DFT results

## LaAlIrO6 (P-31c), absolute temperature 300 K
r2SCAN results
Λ_median of heat-carrying phonons: 18 nm
median group velocity of heat-carrying phonons: 2.7 km/s
thermal-conductivity-weighted median phonon lifetime: 7.4 ps

## In6WO12 (R-3)
r2SCAN results
phonon-induced slope of E_g(T) at 300 K without thermal expansion: -0.81 meV/K
constant-volume zero-point band-gap renormalisation: -484 meV
explicit electron-phonon contribution to the E_g shift at 300 K (zero-point plus thermal): -629 meV

## cubic AlF3, free holes
HSE06 + spin-orbit coupling results
Seebeck coefficient S at T = 900 K and doping concentration 1e+18 cm⁻³: 892 μV K⁻¹
Seebeck coefficient S at T = 900 K and doping concentration 1e+19 cm⁻³: 694 μV K⁻¹
Seebeck coefficient S at T = 900 K and doping concentration 1e+20 cm⁻³: 496 μV K⁻¹
Seebeck coefficient S at T = 900 K and doping concentration 1e+21 cm⁻³: 298 μV K⁻¹

## AuIn3O6 (P-1), at 300 K
r2SCAN results
cubic force at classical thermal amplitudes (% of harmonic): 15
4ph percentage of the scattering rate of heat-carrying modes: 8
percentage of lattice thermal conductivity from wave-like tunnelling: 4